Calculated properties

compound  space group  system  method  remark  DOS within ~0.2 eV of EF [states/eV per atom]
In5 Mg1  P-62m, No. 189  (10-10)-oriented surface, 15.1 Å thick layer  r2SCAN meta-GGA  doubtful: the k-mesh, or the interpolation on it, may be too coarse  0.413
Re  P63/mmc, No. 194  (0001)-oriented surface, 11.2 Å thick layer  WC  -  0.592
Cu3 Ni1  Pm-3m, No. 221  -  GGA-PBEsol  -  0.520
ScOs2  P63/mmc  (10-10) surface, 13.4 Å film  r2SCAN meta-GGA  -  1.042